First-principles data

r2SCAN gives hexagonal Sr2Au2GaSi (P-6m2, hexagonal) an average volume per atom of 25 Å³ per atom.
HSE06 gives monoclinic ordered Cs0.5Li0.5N3 (P21/c, monoclinic) a theoretical band gap of 5.8 eV.
r2SCAN+rVV10 gives LiFeSe2 (I-42d) a magnetic moment per atom of 0.0 μB/atom.
r2SCAN+rVV10 gives orthorhombic CaMgSn (Pnma, orthorhombic) a magnetic moment per atom of 0.0 μB/atom.